Computed values

FeRuTe4 (iron ruthenium telluride) in P2/m by HSE06 with spin–orbit coupling => intrinsic σ/τ along the most conductive axis at 600 K 0.0011 ×10¹⁸ per Ω m s, intrinsic σ/τ along the most conductive axis at 900 K 0.044 ×10¹⁸ per Ω m s, intrinsic conductivity per relaxation time σ/τ at 600 K along the second most conductive axis 0.00070 ×10¹⁸ per Ω m s, intrinsic conductivity per relaxation time σ/τ at 900 K along the second most conductive axis 0.031 ×10¹⁸ per Ω m s, electrical conductivity divided by relaxation time (undoped, third-best conducting axis, 600 K) 0.00054 ×10¹⁸ per Ω m s, electrical conductivity divided by relaxation time (undoped, third-best conducting axis, 900 K) 0.023 ×10¹⁸ per Ω m s
27R-SiC, p-type transport by r²SCAN with spin–orbit coupling => Seebeck coefficient S at T = 900 K and doping concentration 1e+18 cm⁻³ 741 μV/K, Seebeck coefficient S at T = 900 K and doping concentration 1e+19 cm⁻³ 542 μV/K, Seebeck coefficient S at T = 900 K and doping concentration 1e+20 cm⁻³ 346 μV/K, Seebeck coefficient S at T = 900 K and doping concentration 1e+21 cm⁻³ 159 μV/K
amorphous Sb20Ge5Se58S17 by r²SCAN with HSE06's shift => theoretical Tauc-plot optical bandgap 1.606 eV, refractive index at 1550 nm 2.720
Al3BC in P63/mmc by r²SCAN with spin–orbit coupling (remark: The undoped crystal's own electrons and holes change the coefficient by 10 μV/K or more up to 10¹⁸ per cm³ at 600 K and up to 10¹⁹ at 900 K, and the second set's often at heavier doping and lower temperature too. Those values hang on the gap, and on giving electrons and holes the same relaxation time. r2SCAN usually makes a gap too narrow. HSE06 gives these bands a gap of 0.99 eV) => S_a (undoped, 300 K) -346 μV/K, intrinsic Seebeck coefficient along the c axis at 300 K -1019 μV/K
La2TiO5 (lanthanum titanium oxide) in Pnma, Mn(Ti) center by r²SCAN with HSE06 band edges (remark: further charges may be stable) => FWHM at 300 K of the luminescence from hole capture by a centre of charge -1 0.70 eV
AgRhS2 in P63/mmc by r²SCAN shifted to the HSE06 gap => direct-transition absorption coefficient α(589 nm) 5.8 per μm
AgNbTeO6 in P-31c by HSE06 with spin–orbit coupling => undoped conductivity σ along lattice vector a divided by scattering time τ at 900 K 7.9e-05 ×10¹⁸ per Ω m s, intrinsic electrical conductivity in the c direction divided by the relaxation time at 900 K 1.7e-05 ×10¹⁸ per Ω m s
Li2FeCl4 (lithium iron chloride) in Cmmm by r²SCAN+U shifted to the HSE06 gap => E_onset (direct absorption, α = 1/μm) 4.08 eV, theoretical blueshift of the absorption onset from the bandgap 0.23 eV, E_onset (direct absorption, α = 10/μm) 5.56 eV, direct-transition absorption coefficient α(589 nm) 0.00 per μm, ideal solar cell efficiency η (thickness L = 0.5 μm, direct absorption) 0.0 %
Ca2HfIr4Ge3 (calcium hafnium iridium germanide) in P-4m2 by r²SCAN => EFG V_zz (Hf) 1.63 ×10²¹ V/m²
La-Hf-Ir-Al compound LaHfIr2Al in I-4m2 by r²SCAN => Hf quadrupolar coupling constant C_Q (absolute value) 1079 MHz, maximum hafnium nuclear quadrupole resonance (NQR) frequency 231 MHz, EFG V_zz (Ir) -29.8 ×10²¹ V/m², Ir quadrupolar asymmetry parameter η_Q 0.77, Ir quadrupolar coupling constant C_Q (absolute value) 588 MHz, maximum iridium nuclear quadrupole resonance (NQR) frequency 322 MHz
hexagonal InGaO3 by r²SCAN => orientation-averaged linear CTE (1300 K) 7.7 ppm/K
Sc-Mn-Al compound ScMn2Al10 in Cmcm by r²SCAN => universal anisotropic index 0.39